First-principles data

formula	system	functional	remark	result
a C dangling bond (backed by three C) near the interface of SiO2 on diamond(111)	0.7 Å into the diamond from interface 1, total charge 0, reaction: C• + H2O → C-OH + H	LC-ωPBE	one path at one site in one model; not checked against measurements	ΔEIS vs. DB⁰ + H2O(g) -0.02 eV; ΔETS vs. DB⁰ + H2O(g) 3.47 eV; ΔEFS vs. DB⁰ + H2O(g) 2.37 eV
interfacial Ge dangling bond (Si₂Ge back-bonds) at SiO2 on unstrained Si0.25Ge0.75(001)	0.9 Å into the Si0.25Ge0.75 from interface 1, total charge 0, reaction: Ge• + H2O → Ge-OH + H	HSE06	one path at one site in one model; the released atom ends up bonded, not free; not checked against measurements	ΔEIS vs. DB⁰ + H2O(g) -0.01 eV; ΔETS vs. DB⁰ + H2O(g) 1.09 eV
a Si dangling bond (backed by three Si) near the interface of HfSiO4 on Si(001)	0.5 Å into the Si from interface 2, the lower (001) face of Si against HfSiO4, total charge 0, reaction: Si• + H2O → Si-OH + H	HSE06	one path at one site in one model; the released atom ends up bonded, not free; an end point may not be fully relaxed; the path dips below its start; not checked against measurements	ΔEIS vs. DB⁰ + H2O(g) -0.02 eV
a Ge dangling bond (backed by two Si and one Ge) near the interface of SiO2 on relaxed Si0.75Ge0.25(001)	1.4 Å into the Si0.75Ge0.25 from interface 1, total charge 0, reaction: Ge• + H2O → Ge-OH + H	HSE06	one path at one site in one model; the bonds that change differ from those named; the released atom ends up bonded, not free; not checked against measurements	ΔEIS vs. DB⁰ + H2O(g) 0.30 eV